First-principles data

Calculations on VF2 (P-3m1, #164) (temperature: 300) with r²SCAN+U+rVV10 yield a 4-phonon to total scattering rate ratio τ_4ph⁻¹/τ_tot⁻¹ for heat-carrying modes (phonon BTE, r2SCAN+U, 300 K) of 11.1 % and a Λ50 (r2SCAN+U phonon BTE, 300 K) of 23.8 nm. Calculations on Mg5ZrTa2N8 (P1) with DFT (r2SCAN) yield a net magnetization of 0.00 Bohr magnetons per atom. With DFT (r2SCAN), we obtain for K3Au2 (P42/mnm, #136) an electron-phonon resistivity at 300 K of 44.1 μΩ·cm. With hybrid DFT (HSE06), we obtain for Ba2GaNbO6 (Fm-3m, #225) a calculated energy band gap of 4.81 eV. With hybrid DFT (HSE06), we obtain for α-cristobalite SiO2 (P41212, #92) a calculated energy band gap of 7.40 eV. Measurements on SiO2 (quartz, P3121) find a band gap of 9.0 eV (approximate). With r²SCAN+U, we obtain for 3R-CuInO2 a calculated minimum direct band gap of 1.65 eV. With DFT (r2SCAN), we obtain for the (100) surface of LiCaCuSiS4 (I-4) a surface energy σ of 0.45 J/m2. With Boltzmann equation in PET-MAD, on a structure that the potential relaxed and DFT didn't, we obtain for Mg7Se4S3 (R-3) (temperature: 300) a fractional four-phonon scattering rate Γ4/Γ_tot of heat-carrying phonons at 300 K from the Boltzmann transport equation (BTE) using an ML interatomic potential of 5.9 %, a MFP below which phonons contribute 50% of κ_lat at 300 K (ML potential, BTE) of 31.5 nm, a κph(300 K) along a from Boltzmann transport with a machine-learned force field of 2.95 W/m-K, a lattice thermal conductivity along the b axis at 300 K from the Boltzmann transport equation with a machine-learning potential of 2.95 W/m-K and a phonon thermal conductivity along the c axis at 300 K from the BTE with an ML potential of 3.11 W/m-K. Calculations on BaSnGeSbAs (Pmm2, #25) with hybrid DFT (HSE06) yield a calculated minimum direct band gap of 0.44 eV, a ρ of 5.52 g/cm^3 and an energy above the convex hull of competing phases of 48 meV/atom. Calculations on ZnGeN2 (P-4m2, #115) with DFT (r2SCAN) yield a ρ of 6.11 g/cm^3, an energy above the convex hull of competing phases of 50 meV/atom and a cohesion energy of 4.02 eV per atom. Calculations on AlTa3N4 (Pm-3m, #221) with DFT (r2SCAN) yield an intermediate principal plasma energy normalized to the largest of 1, a planar-surface αs of 10 %, a visible light transmission (VLT) at 200 nm film thickness of 0.00 %, a plasmonic quality factor −ε1/ε2 at 555 nm of 5.05, a reflectivity at 555 nm of 92 % and a difference in reflectivity between polarization directions at a wavelength of 555 nm of 0 points. With r²SCAN+rVV10 with independent particles and HSE06's gap, we obtain for Mg2Zn3O8H8Br4Cl2 (P-1, #2) a spread in the absorption edge across light polarizations of 2.71 eV, an electronic contribution to the relative permittivity at the independent-particle level of 3.80 and a maximum theoretical power conversion efficiency (PCE) of a solar absorber layer 500 nm thick of 3.0 %. Calculations on alpha-Y2TiO5 (210) with DFT (r2SCAN) yield a surface energy σ of 0.91 J/m2. With DFT (r2SCAN), we obtain for Ta6O (C2/c) an elastic shear modulus of 82 GPa and a Young modulus of 219 GPa. With harmonic phonons (r²SCAN+U, with PBEsol+U's Born charges), we obtain for CuAlF5 (C2/c) a softest zone-centre optic mode frequency (r²SCAN+U, negative when imaginary) of 39 cm-1, a r2SCAN+U maximum zone-center phonon frequency without the nonanalytic correction of 659 cm-1, a lowest phonon frequency at cell-doubling wave vectors (r2SCAN+U, negative if imaginary) of 58 cm-1, a largest imaginary phonon frequency (r2SCAN+U, reported as negative, 0 if none) of 0 cm-1, a maximum phonon frequency (r2SCAN+U) of 790 cm-1 and a mean phonon wavenumber at the r²SCAN+U level of 335 cm-1. Calculations on Sr6La3Ga2GeV6O27 (0001) (P-31m, #162) with DFT (r2SCAN) yield a surface energy σ of 0.93 J/m2. Calculations on BeSiN2 (Pmc21) with DFT (r2SCAN) yield a lattice thermal conductivity κa at 300 K from r2SCAN BTE calculations of 275.09 W/m-K, a κ_lat,b (300 K, BTE, r2SCAN) of 141.45 W/m-K, a κL,c(300 K) from DFT (r2SCAN) + phonon BTE of 168.35 W/m-K, a κ-weighted median phonon MFP (r2SCAN, BTE, 300 K) of 169.4 nm, a Tr(κL)/3 of the isotopically pure material at 300 K (BTE, r2SCAN functional) of 206.21 W/m-K and a Γ_4ph/Γ_total of heat-carrying phonons at 300 K (r2SCAN, BTE) of 2.2 %. With DFT (r2SCAN), we obtain for Fe2ZnGa5 (P42/m, #84) a volume per atom of 15.7 A^3/atom. Calculations on LiZr2ON2 (I4/mmm, #139) with DFT (r2SCAN) yield a ρ of 5.78 g/cm^3, an energy above the convex hull of competing phases of 9 meV/atom, a cohesion energy of 6.43 eV per atom and a density of states at the Fermi level of 0.19 per eV per atom. Calculations on MoTe3O9 (11-20) (P31c, #159) with DFT (PBEsol) yield a surface energy σ of 0.57 J/m2. With DFT (r2SCAN), we obtain for LuScAl2O6 (Ibca, #73) a net magnetization of 0.00 Bohr magnetons per atom. Calculations on BaZnF4 (P21/c, #14) with DFT (r2SCAN) yield a net magnetization of 0.00 Bohr magnetons per atom. With r²SCAN+rVV10, we obtain for KPrS2 (R-3m) an elastic shear modulus of 28 GPa and a Young modulus of 70 GPa. Calculations on InPCl8 (I-4) (gap: G0W0) with the Bethe-Salpeter equation (on r²SCAN's bands) yield an Eb^BSE (lowest singlet exciton) of 1.162 eV, an energy of the first bright exciton relative to the lowest singlet exciton of 247 meV, an energy spacing from the lowest singlet exciton (S1) to the first nondark one of 0.000 meV, a total oscillator strength f_tot of the first bright exciton of 0.11 per nm³, a polarization-maximized oscillator strength of the lowest bright excitonic transition of 0.2 per nm³ and an E(S1) − E(T1) of 381.3 meV. Calculations on LiW3O8 (P-1, #2) with DFT (r2SCAN) yield a net magnetization of 0.00 Bohr magnetons per atom. With r²SCAN+rVV10, we obtain for LaSbSe (P4/nmm, #129) a compression modulus of 69 GPa. Calculations on Pd5HgS (P4/mmm, #123) with DFT (r2SCAN) yield a volume per atom of 15.9 A^3/atom. Calculations on C17H50Br (P1, #1) with DFT (r2SCAN) yield a smallest principal plasma frequency ħω_p of 0.01 eV, an intermediate principal plasma energy normalized to the largest of 0.01, a planar-surface αs of 83 %, a visible light transmission (VLT) at 10 nm film thickness of 97 %, a plasmonic quality factor −ε1/ε2 at 633 nm of 0.00 and a reflectivity at 633 nm of 21 %. With r²SCAN+rVV10, we obtain for (NO)(PF6) (Pc, #7) a volume per atom of 11.5 A^3/atom. With DFT (r2SCAN), we obtain for AgVWO6 (Cc, #9) a volume per atom of 14.9 A^3/atom. With r²SCAN+rVV10, we obtain for Hg3Te2I2 (001) (Cmm2, #35) (remark: may be polar) a surface energy σ of 0.29 J/m2. With r²SCAN+U, we obtain for LiNiCr(PO4)2 (Pc) a formation enthalpy of -2.35 eV per atom.